Formula; Space group; System; Theory; Remark; Energy of formation [eV]
ScIn3GaN5; R3m; neutral In vacancy (site 2 of 3), 30-atom cell, from the pure elements; HSE06; doubtful: it includes the strain energy of another functional's geometry; 6.32
trigonal TaMo3CN3; P3m1; neutral vacant carbon site (VC), 32-atom cell, chemical potentials of the pure elements; r2SCAN; -; 2.17